Simulation summary

[r2SCAN] ThCr2Si2-type LaPd2As2(001) slab, half a plane of La termination above As: surface energy = 1.08 J/m2
[r2SCAN] Mg3PdGa3 (space group C2/m), (100) surface, ending in Mg over Ga: surface energy = 0.99 J/m2
[r2SCAN+U] dysprosium orthoferrite(001) slab (space group Pnma), O termination above 2 O and Dy: surface energy = 1.53 J/m2
[r2SCAN] CaCu2O4 (calcium copper oxide) (space group Pmna), (010) facet, half a plane of O termination above Cu: surface energy = 0.79 J/m2
[r2SCAN] NdAu2Ge2 (neodymium gold germanide) (space group I4/mmm), (001) facet, half a plane of Au termination above Ge: surface energy = 0.71 J/m2
[r2SCAN] Ta4CoP (tantalum cobalt phosphide) (space group P4/mcc), (110) facet, half a plane of CoP termination above Ta: surface energy = 3.07 J/m2
[r2SCAN+rVV10] TbZrSb (terbium zirconium antimonide) (space group I4/mmm), (101) facet, half a plane of Zr termination above Tb: surface energy = 1.72 J/m2
[r2SCAN] Hf-Au-Zn compound HfAu4Zn (space group C2/m), (001) facet, half a plane of Zn termination above Au: surface energy = 1.04 J/m2